Calculated properties

Calculations on Sn2SiGeO8 (Immm) (+3% biaxial strain in the (001) plane, other dimensions held) with MACE-MPA-0 (machine-learned potential) yield an E_strain of 33.76 meV/atom and an average in-plane stress (σxx + σyy)/2 (tensile > 0) of 15.72 GPa.